We ran r2SCAN on LiEuTiO4 (No. 57) and found that its compression modulus is 116 GPa.

We ran r2SCAN+U on Co2Sc2O7 (No. 88) and found that its compression modulus is 229 GPa.

We ran r2SCAN on Co2AuS4 (No. 227) and found that its compression modulus is 123 GPa.

When La2CrC2 (P42/mnm) is calculated with r2SCAN, the compression modulus is 98 GPa.

We ran r2SCAN+rVV10 on neptunyl fluoride (No. 166) and found that its compression modulus is 44 GPa.

We ran r2SCAN on Sc4SnN2S (No. 187) and found that its compression modulus is 130 GPa.

We ran r2SCAN+rVV10 on C16H12N2O2 (No. 2) and found that its compression modulus is 16 GPa.

When C22H24O16Pr2 (No. 2) is calculated with r2SCAN+rVV10, the compression modulus is 21 GPa.

We ran r2SCAN on Ta2Fe3Si (No. 194) and found that its compression modulus is 200 GPa.

When Sr3IrGa3 (No. 12) is calculated with r2SCAN, the compression modulus is 39 GPa.

We ran r2SCAN on Ni3Rh4Ir (No. 12) and found that its compression modulus is 252 GPa.

When K3NaW2O8 (No. 15) is calculated with r2SCAN, the compression modulus is 30 GPa.